Simulation summary

- ZrCu₄Ga (#216): PBEsol lowest optical phonon at the zone centre (negative if imaginary) 81.02 cm⁻¹
- MgSc₂Fe (#123): LDA density of states within about 0.2 eV of the Fermi level 0.529 states/eV per atom, Poisson's ratio (Hill average) 0.303, longitudinal speed of sound in a polycrystal 5.545 km/s, transverse speed of sound in a polycrystal 2.949 km/s, elastic Debye temperature 373.9 K
- Ruddlesden-Popper Ba₄Zr₃S₁₀ (#139): GW (G₀W₀@HSE06) calculated smallest direct gap 1.840 eV
- CaZrN₂ (#129): LDA median energy of the optical transitions 5.129 eV
- Ta₂Cr₃C₂N₃ (#156), (0001) biaxial strain, ε = -1.5%: PBEsol+DMFT largest lasting moment of a d shell in the paramagnet 0.286 μB, largest instantaneous moment of a d shell 1.905 μB, mass enhancement of the quasiparticles 1.257
- Ge3SeTe2 (Pmmn), +2% biaxial strain in the (100) plane, other dimensions held: r²SCAN energy relative to the unstrained cell 3.027 meV/atom, mean in-plane stress, positive in tension 1.015 GPa
- Co₃Al₂ (#166), uniaxial strain ε = +0.8% along [0001]: EAM (force field) volume 14.0 Å³/atom
- Tl₂PbBr₄ (#12), uniaxial strain ε = -1.2% along [100]: PBEsol mean electron effective mass 0.26 m_e
- CoPdNiSi₆ (#156): OFR2 formation energy -0.35 eV/atom
- SnZrSe2Te2 (Cm), -2.4% biaxial strain in the (100) plane: rev-vdW-DF2 calculated band gap 0.00 eV
- La₂Ni₂SnSiAs₂ (#99): HSE06 volume 21.5 Å³/atom
- Ag₂CuAsS₄ (#40): PBEsol formation energy -0.06 eV/atom